Computed values

| compound | symmetry | case | method | displacement of Hf from the lattice site [Å] |
|---|---|---|---|---|
| wurtzite AlN | P6_3mc, no. 186 | Hf_Al, charge +1 | r²SCAN | 0.07 |